Simulation summary

[DFT (r2SCAN)] Sr-Mg-Ga compound SrMg4Ga2 (Cmmm): electric field gradient (EFG) Vzz at strontium nuclei = 2.19 ×10²¹ V/m², electric field gradient asymmetry η at the strontium nucleus = 0.08, Sr quadrupolar coupling constant CQ (absolute value) = 16.2 MHz, highest NQR transition frequency for Sr = 2.69 MHz, electric field gradient (EFG) Vzz at gallium nuclei = 1.73 ×10²¹ V/m², electric field gradient asymmetry η at the gallium nucleus = 0.13
[DFT (r2SCAN)] La3Y4Ag (P4/mmm): imaginary part of the dielectric constant due to interband transitions at 3 eV = 11, imaginary part of the dielectric constant due to interband transitions at 5 eV = 3.8
[hybrid DFT (HSE06)] Bi2GaO5 (C2/c): calculated band gap = 0.00 eV
[DFT (r2SCAN)] Co-Ir-Ga compound Co2IrGa3 (P4/mmm): CIELAB lightness = 74, CIELAB a* = 0.00, CIELAB b* = 4, CIE 1976 a,b chroma = 4
[DFT (r2SCAN)] rubidium thallium neptunium fluoride (RbTlNpF6) (P-31c), 237Np nuclear gamma resonance (NGR) spectrum: Np Mössbauer isomer shift with respect to NpAl2 = -6 mm/s
[r2SCAN shifted to the HSE06 gap] CuMgAuO4 (Imma): real part of the refractive index for E ∥ a at 589 nm = 2.66, index of refraction for b-polarized light (589 nm) = 2.31, refractive index n in the crystallographic c direction at λ = 589 nm = 1.91
[DFT (r2SCAN)] copper gold germanide (CuAuGe) (P4/nmm): product of resistivity and electron mean free path along the least favourable axis = 10.1 ×10⁻¹⁶ Ω m²
[hybrid DFT (HSE06)] C10H13N3O7 (P2_1): calculated band gap = 3.88 eV
[DFT (r2SCAN)] Sc-Ni-In compound ScNiIn2 (Cmcm): Sc-3d N(EF) per eV per Sc atom = 0.73, Ni-3d N(EF) per eV per Ni atom = 0.31, In-5s N(EF) per eV per In atom = 0.023, In-5p N(EF) per eV per In atom = 0.23
[DFT (r2SCAN)] Ti-Mn-Rh compound Ti6Mn5Rh (Immm): calculated band gap = 0.00 eV
[r2SCAN+U] zinc chromium rhodium oxide (ZnCrRhO4) (Imma): E_form = -1.75 eV per atom
[r2SCAN shifted to the HSE06 gap] CuMg2(AsO4)2 (P-1): refractive index (589 nm, 18° from c) = 1.67, refractive index at 589 nm in a direction 21° from the b axis = 1.75, RI at 589 nm (vibration direction 42° from a) = 1.77